Computed values

| Crystal | System | Method | Remark | Result |
|---|---|---|---|---|
| bare Ir(111) slab | I atom (bonded to Hf, and to 3 Ir of the surface) of intact adsorbed HfI4, surface concentration Γ = 0.98 nm⁻² | r2SCAN+rVV10 | partly dissociated, with a bond stretched by over 18%; at best metastable, as a reacted form is lower | bond length I-Hf 3.33 Å; shortest bond length I-Ir (to the surface) 2.71 Å; longest bond length I-Ir (to the surface) 2.81 Å; height above the adsorbate-free surface's top heavy atom 2.3 Å |
| amorphous HfO2 with 6.7 OH per nm² | I atom (bonded to Hf of the surface; accepting an H bond from O) of reacted HI (split into I (on Hf) and H (on O)), coverage 0.84 per nm² | r2SCAN+rVV10 | one small patch, and a learned potential made the glass; other products may be lower | bond length I-Hf (to the surface) 3.10 Å; hydrogen-bond length from H to its acceptor (accepted from O) 2.88 Å; height above the adsorbate-free surface's top heavy atom -0.9 Å |